tetragonal BaCuBi (I4_1md), (110) face, 10.0 Å thick layer by HISS → EA 2.97 eV
CuC3NH4I (P-1), sheet, 1 layer by HSE06+D3 → EA 3.14 eV